DFT-r2SCAN predicts that cubic CaIrSi (111) (P2_13) has a surface energy of 1.25 J/m2.